Relaxed structures from a DFT study of N on C's site next to a vacancy of Si in SiC (F-43m); 3C polytype

They can include metastable forms, forms that only their symmetry keeps from distorting, and reference structures, such as a clean host or a free molecule. Many lattices were held, and may come from another functional. Learned potentials proposed many of the starting structures, and made any amorphous part.

A supercell with the defect (44 C, 1 N and 44 Si atoms, charge -1, net moment 2 μB), relaxed in r2SCAN:
89
Lattice="6.535 6.535 -4.3567 -6.535 4.3567 -6.535 -6.535 4.3567 6.535" pbc="T T T"
C -1.067 9.804 -9.78
Si 0.016 8.73 -8.666
Si -2.172 10.891 -8.713
C -1.098 7.617 -7.625
C -3.268 9.803 -7.629
N 0.947 9.66 -7.481
Si 2.131 8.73 -6.55
Si -6.512 4.36 -6.519
Si -4.352 6.524 -6.526
Si -0.004 6.533 -6.531
Si -2.181 8.711 -6.532
Si 0.015 10.845 -6.55
Si -4.357 10.89 -6.536
C -1.086 5.446 -5.451
C -5.517 5.535 -5.538
C -3.265 7.629 -5.45
C -3.272 11.974 -5.451
C -5.45 14.157 -5.451
C 1.09 7.617 -5.437
C -5.444 9.808 -5.438
C -1.098 9.804 -5.436
Si -6.512 6.516 -4.363
Si -2.188 6.526 -4.364
Si 2.175 6.534 -4.353
Si -4.354 8.709 -4.357
Si 0 8.714 -4.353
Si -2.183 10.894 -4.352
Si -6.533 10.904 -4.346
Si -4.356 13.093 -4.344
C -1.086 3.263 -3.265
C -7.602 5.421 -3.269
C 1.086 5.444 -3.271
C -5.446 7.627 -3.272
C -1.082 7.634 -3.269
C 3.269 7.623 -3.267
C -7.623 9.806 -3.269
C -3.273 9.804 -3.263
C 1.096 9.804 -3.266
C -3.175 5.538 -3.194
C -5.447 12.004 -3.245
Si 0.001 2.18 -2.173
Si -2.194 4.357 -2.201
Si 2.176 4.359 -2.182
Si -8.699 6.523 -2.175
Si -4.357 6.518 -2.204
Si -0.008 6.532 -2.181
Si -6.527 8.712 -2.185
Si -2.183 8.71 -2.179
Si 2.181 8.712 -2.177
Si -8.716 10.889 -2.176
Si -4.36 10.897 -2.177
C -1.098 1.085 -1.096
C -3.291 3.267 -1.111
C 1.096 3.278 -1.097
C -5.446 5.421 -1.111
C -1.085 5.44 -1.081
C -7.61 7.625 -1.103
C -3.275 7.628 -1.082
C 1.086 7.623 -1.091
C -9.799 9.803 -1.096
C -5.445 9.805 -1.088
C -1.099 9.809 -1.09
C -3.295 12.003 -1.091
Si -2.184 2.179 -0.011
Si -4.356 4.357 -0.006
Si 0.003 4.353 0.004
Si -6.539 6.523 -0.013
Si -2.179 6.535 -0.004
Si -8.72 8.716 0.005
Si -4.357 8.714 0.004
Si -0.002 8.718 0
Si -2.192 10.905 -0.002
C -9.709 7.548 0.993
C -1.101 3.27 1.089
C -7.62 5.439 1.094
C -3.27 5.447 1.088
C -5.449 7.617 1.084
C -1.088 7.627 1.091
C -3.264 9.805 1.097
Si -6.534 4.357 2.179
Si -2.178 4.357 2.177
Si -4.358 6.535 2.178
Si -8.729 6.557 2.177
Si -6.543 8.71 2.175
Si -2.166 8.717 2.189
C -3.26 3.26 3.269
C -5.442 5.443 3.27
C -3.266 7.626 3.264
Si -4.352 4.353 4.363

A supercell with the defect (44 C, 1 N and 44 Si atoms, charge -1, net moment 2 μB), relaxed in HSE06:
89
Lattice="6.535 6.535 -4.3567 -6.535 4.3567 -6.535 -6.535 4.3567 6.535" pbc="T T T"
C -1.067 9.803 -9.779
Si 0.015 8.729 -8.664
Si -2.172 10.892 -8.713
C -1.099 7.616 -7.625
C -3.268 9.803 -7.63
N 0.943 9.657 -7.477
Si -6.513 4.36 -6.521
Si -4.351 6.525 -6.527
Si -0.004 6.533 -6.531
Si -2.181 8.712 -6.532
Si 2.129 8.729 -6.549
Si 0.014 10.842 -6.549
Si -4.357 10.89 -6.536
C -1.085 5.446 -5.451
C -5.515 5.534 -5.538
C -3.265 7.63 -5.45
C -3.273 11.974 -5.451
C -5.45 14.157 -5.452
C 1.09 7.617 -5.436
C -5.444 9.808 -5.438
C -1.099 9.804 -5.435
Si -6.514 6.517 -4.362
Si -2.186 6.527 -4.364
Si 2.175 6.534 -4.352
Si -4.354 8.709 -4.357
Si 0 8.714 -4.353
Si -2.183 10.894 -4.351
Si -6.533 10.904 -4.346
Si -4.357 13.091 -4.346
C -1.086 3.263 -3.265
C -7.602 5.421 -3.268
C 1.086 5.444 -3.271
C -5.446 7.628 -3.272
C -1.082 7.634 -3.269
C 3.269 7.623 -3.267
C -7.623 9.806 -3.269
C -3.273 9.804 -3.263
C 1.096 9.804 -3.266
C -3.174 5.538 -3.194
C -5.447 12.004 -3.245
Si 0.002 2.179 -2.173
Si -2.192 4.356 -2.198
Si 2.176 4.359 -2.183
Si -8.699 6.523 -2.175
Si -4.358 6.52 -2.202
Si -0.008 6.532 -2.181
Si -6.527 8.712 -2.185
Si -2.183 8.71 -2.179
Si 2.181 8.711 -2.177
Si -8.716 10.889 -2.177
Si -4.36 10.897 -2.177
C -1.098 1.085 -1.096
C -3.292 3.267 -1.111
C 1.097 3.278 -1.097
C -5.446 5.421 -1.111
C -1.085 5.44 -1.08
C -7.61 7.626 -1.104
C -3.275 7.628 -1.082
C 1.085 7.623 -1.091
C -9.799 9.803 -1.097
C -5.445 9.805 -1.088
C -1.099 9.808 -1.09
C -3.295 12.004 -1.091
Si -2.184 2.178 -0.011
Si -4.356 4.357 -0.006
Si 0.003 4.353 0.004
Si -6.539 6.523 -0.013
Si -2.179 6.535 -0.004
Si -8.719 8.717 0.003
Si -4.357 8.714 0.004
Si -0.003 8.718 0
Si -2.192 10.905 -0.002
C -9.709 7.549 0.993
C -1.101 3.27 1.089
C -7.62 5.439 1.094
C -3.27 5.447 1.088
C -5.449 7.617 1.084
C -1.088 7.627 1.091
C -3.264 9.805 1.097
Si -6.534 4.356 2.179
Si -2.178 4.357 2.177
Si -4.358 6.535 2.178
Si -8.727 6.556 2.178
Si -6.543 8.71 2.175
Si -2.166 8.717 2.189
C -3.26 3.26 3.269
C -5.442 5.443 3.27
C -3.266 7.627 3.264
Si -4.352 4.353 4.362

A supercell with the defect (44 C, 1 N and 44 Si atoms, charge -1, net moment 2 μB), relaxed in PBEsol:
89
Lattice="6.535 6.535 -4.3567 -6.535 4.3567 -6.535 -6.535 4.3567 6.535" pbc="T T T"
C -1.067 9.803 -9.78
Si 0.017 8.731 -8.668
Si -2.172 10.892 -8.713
C -1.097 7.618 -7.626
C -3.268 9.804 -7.629
N 0.954 9.668 -7.488
Si 2.133 8.73 -6.55
Si -6.51 4.359 -6.519
Si -4.35 6.523 -6.525
Si -0.003 6.534 -6.531
Si -2.18 8.713 -6.532
Si 0.015 10.846 -6.55
Si -4.358 10.89 -6.536
C -1.084 5.447 -5.451
C -5.507 5.526 -5.53
C -3.264 7.63 -5.451
C -5.45 14.156 -5.452
C 1.091 7.619 -5.438
C -5.445 9.808 -5.438
C -1.098 9.806 -5.436
C -3.274 11.976 -5.449
Si -6.511 6.515 -4.362
Si -2.189 6.524 -4.364
Si 2.175 6.534 -4.353
Si -4.353 8.709 -4.358
Si 0 8.715 -4.354
Si -2.183 10.895 -4.351
Si -6.533 10.904 -4.346
Si -4.356 13.095 -4.342
C -1.085 3.262 -3.264
C -7.603 5.422 -3.268
C 1.086 5.444 -3.271
C -5.446 7.628 -3.272
C -1.083 7.633 -3.27
C 3.269 7.623 -3.267
C -7.623 9.806 -3.269
C -3.273 9.804 -3.263
C 1.096 9.804 -3.266
C -3.183 5.529 -3.203
C -5.447 12.004 -3.245
Si 0.003 2.179 -2.172
Si -2.195 4.356 -2.202
Si 2.177 4.359 -2.182
Si -8.7 6.523 -2.174
Si -4.357 6.516 -2.205
Si -0.009 6.531 -2.181
Si -6.528 8.713 -2.184
Si -2.184 8.708 -2.18
Si 2.181 8.711 -2.177
Si -8.716 10.89 -2.177
Si -4.359 10.897 -2.177
C -1.096 1.084 -1.095
C -3.29 3.266 -1.11
C 1.097 3.277 -1.096
C -5.447 5.423 -1.11
C -1.086 5.438 -1.081
C -7.611 7.627 -1.102
C -3.276 7.627 -1.083
C 1.085 7.623 -1.092
C -9.798 9.804 -1.097
C -5.445 9.805 -1.087
C -1.1 9.808 -1.091
C -3.294 12.003 -1.091
Si -2.184 2.178 -0.011
Si -4.356 4.357 -0.006
Si 0.003 4.351 0.005
Si -6.54 6.524 -0.012
Si -2.179 6.534 -0.005
Si -8.721 8.717 0.006
Si -4.357 8.714 0.004
Si -0.003 8.718 -0.001
Si -2.192 10.904 -0.003
C -9.718 7.559 1.003
C -1.1 3.268 1.09
C -7.621 5.441 1.095
C -3.27 5.447 1.088
C -5.449 7.617 1.084
C -1.089 7.626 1.09
C -3.264 9.805 1.097
Si -6.534 4.357 2.18
Si -2.178 4.356 2.178
Si -4.358 6.535 2.178
Si -8.731 6.56 2.177
Si -6.543 8.709 2.175
Si -2.166 8.717 2.188
C -3.26 3.259 3.27
C -5.441 5.443 3.271
C -3.266 7.627 3.264
Si -4.352 4.352 4.363

A supercell with the defect (44 C, 1 N and 44 Si atoms, charge -1, net moment 2 μB), relaxed in RPBE:
89
Lattice="6.535 6.535 -4.3567 -6.535 4.3567 -6.535 -6.535 4.3567 6.535" pbc="T T T"
C -1.067 9.804 -9.781
Si 0.018 8.732 -8.668
Si -2.172 10.892 -8.713
C -1.096 7.619 -7.626
C -3.268 9.804 -7.629
N 0.963 9.677 -7.497
Si 2.133 8.731 -6.551
Si 0.016 10.847 -6.551
Si -6.509 4.36 -6.517
Si -4.351 6.521 -6.523
Si -0.003 6.534 -6.531
Si -2.18 8.712 -6.532
Si -4.358 10.891 -6.536
C -1.085 5.446 -5.451
C -5.501 5.52 -5.523
C -3.264 7.63 -5.45
C -5.45 14.157 -5.452
C 1.091 7.619 -5.439
C -5.445 9.808 -5.438
C -1.097 9.806 -5.437
C -3.274 11.977 -5.449
Si -6.51 6.514 -4.362
Si -2.19 6.523 -4.364
Si 2.175 6.534 -4.353
Si -4.354 8.709 -4.358
Si -0.001 8.714 -4.354
Si -2.183 10.895 -4.351
Si -6.532 10.904 -4.346
Si -4.356 13.096 -4.341
C -1.085 3.262 -3.264
C -7.603 5.422 -3.268
C 1.086 5.444 -3.271
C -5.446 7.628 -3.271
C -1.084 7.632 -3.271
C 3.269 7.623 -3.267
C -7.623 9.806 -3.269
C -3.273 9.804 -3.263
C 1.095 9.804 -3.266
C -3.189 5.523 -3.208
C -5.447 12.004 -3.246
Si 0.002 2.179 -2.172
Si -2.196 4.356 -2.203
Si 2.177 4.359 -2.182
Si -8.7 6.523 -2.174
Si -4.357 6.515 -2.206
Si -0.009 6.531 -2.181
Si -6.528 8.713 -2.184
Si -2.183 8.708 -2.18
Si 2.18 8.711 -2.177
Si -8.716 10.89 -2.177
Si -4.359 10.897 -2.177
C -1.096 1.084 -1.094
C -3.29 3.266 -1.11
C 1.097 3.276 -1.095
C -5.447 5.423 -1.111
C -1.087 5.438 -1.082
C -7.612 7.627 -1.101
C -3.275 7.626 -1.084
C 1.084 7.623 -1.092
C -9.798 9.804 -1.097
C -5.445 9.805 -1.088
C -1.1 9.808 -1.091
C -3.293 12.003 -1.091
Si -2.183 2.179 -0.011
Si -4.356 4.357 -0.006
Si 0.003 4.351 0.004
Si -6.54 6.524 -0.012
Si -2.179 6.534 -0.005
Si -8.723 8.717 0.007
Si -4.357 8.713 0.003
Si -0.003 8.718 -0.001
Si -2.191 10.905 -0.002
C -9.724 7.564 1.008
C -1.099 3.267 1.09
C -7.622 5.442 1.095
C -3.269 5.446 1.088
C -5.449 7.617 1.083
C -1.089 7.626 1.09
C -3.264 9.805 1.096
Si -6.535 4.357 2.18
Si -2.177 4.356 2.178
Si -4.357 6.535 2.178
Si -8.732 6.561 2.177
Si -6.543 8.709 2.175
Si -2.166 8.718 2.188
C -3.26 3.26 3.27
C -5.442 5.443 3.271
C -3.266 7.627 3.264
Si -4.352 4.353 4.363
